Computed values

formula  symmetry  theory  result
Mo3Ta  Cmmm  r²SCAN  N_5d(E_F) of Ta in states/(eV·Ta atom) 0.26; N_4d(E_F) of Mo in states/(eV·Mo atom) 0.42
Cr3NiB3  Cmcm  r²SCAN  N_3d(E_F) of Cr in states/(eV·Cr atom) 0.80; N_3d(E_F) of Ni in states/(eV·Ni atom) 0.28; N_2p(E_F) of B in states/(eV·B atom) 0.093
Na5V3Cl12  P-62m  r2SCAN+U  N_3d(E_F) of V in states/(eV·V atom) 1.86; N_3p(E_F) of Cl in states/(eV·Cl atom) 0.065
MoP2Ti2  P4/mbm  r²SCAN  N_3d(E_F) of Ti in states/(eV·Ti atom) 0.77; N_4d(E_F) of Mo in states/(eV·Mo atom) 0.67; N_3p(E_F) of P in states/(eV·P atom) 0.096